Computed values

| Formula | Case | Theory | Remark | Defect transition level (+2/0) above E$_V$ of InP [eV] |
|---|---|---|---|---|
| O vacancy in the interfacial region between Al$_2$O$_3$ and the In-terminated InP(001) substrate | 0.1 Å into the amorphous Al2O3 from interface 1, the upper cation-terminated (001) face of InP against Al2O3, at a site bonded to 1 Al + 2 In | TASK | one site in one model; includes a wider rearrangement of the stack; not converged with the cell's size; a lower structure may be missing; the same calculation in HSE06 missed its lab check | 0.08 |